Simulation summary

Task: estimate the PBEsol+DMFT result for orthorhombic Al2Fe3 in Fdd2 (-0.8% biaxial strain in the (010) plane).
Answer: largest paramagnetic-state d-shell local moment at long times 1.250 μB, highest instantaneous on-site magnetic moment of the d electrons 2.065 μB and quasi-particle mass in units of the bare band mass 2.790

Q: What does PBEsol+DMFT give for orthorhombic AgCuNi12Zn2 in Cmmm?
A: The largest paramagnetic-state d-shell local moment at long times is 0.263 μB, the highest instantaneous on-site magnetic moment of the d electrons is 1.017 μB and the quasi-particle mass in units of the bare band mass is 2.150.

Task: estimate the PBEsol+DMFT result for rhombohedral Cu4Fe3 in R3.
Answer: largest paramagnetic-state d-shell local moment at long times 2.155 μB and highest instantaneous on-site magnetic moment of the d electrons 2.530 μB

Q: What does PBEsol+DMFT give for CoNiPd4 in Amm2?
A: The largest paramagnetic-state d-shell local moment at long times is 1.913 μB and the highest instantaneous on-site magnetic moment of the d electrons is 2.025 μB.

Q: What does PBEsol+DMFT give for tetragonal MnTl2GeTe4 in I-42m?
A: The largest paramagnetic-state d-shell local moment at long times is 4.804 μB and the highest instantaneous on-site magnetic moment of the d electrons is 4.826 μB.

Task: estimate the PBEsol+DMFT result for tetragonal GaNi5As in P4/mmm (on the lattice of Ni5MgAs).
Answer: largest paramagnetic-state d-shell local moment at long times 0.061 μB, highest instantaneous on-site magnetic moment of the d electrons 1.004 μB and quasi-particle mass in units of the bare band mass 1.399

Q: What does PBEsol+DMFT give for NiIn in Cmmm (at 9 GPa)?
A: The largest paramagnetic-state d-shell local moment at long times is 0.035 μB, the highest instantaneous on-site magnetic moment of the d electrons is 0.913 μB and the quasi-particle mass in units of the bare band mass is 1.199.

Task: estimate the PBEsol+DMFT result for cubic GaNiW6 in Pm-3 (+1.2% biaxial strain in the (110) plane).
Answer: largest paramagnetic-state d-shell local moment at long times 0.091 μB, highest instantaneous on-site magnetic moment of the d electrons 1.101 μB and quasi-particle mass in units of the bare band mass 1.099